Calculated properties

compound & space group & method & remark & ΔH_mix relative to PtMo3Te8 (Pmm2) and PtMo3Se8 (Pmm2) [meV/atom] \\
\hline
PtMo3Te5Se3 & Pm & GGA-PBE & doubtful: it includes the strain energy of another functional's geometry & 1.409 \\
Mo3PtTe4Se4 & Pm & GGA-PBE & doubtful: it includes the strain energy of another functional's geometry & 2.432 \\